Simulation summary

crystal; symmetry; case; functional; remark; net magnetic moment μ [μB/atom]
orthorhombic CuGeO3; Pmma; -; SCAN+rVV10; not the ground state; 0.2
double perovskite In2MnNiO6; -; (010)-oriented surface, 5.3 Å film; PBEsol+U; -; 0.5